Computed values

Calculations on Mn3Al2Si3O12 (space group Ia-3d) with B3LYP (remark: in its own antiferromagnetic order) yield a magnetic moment per atom of 0.0 μB per atom.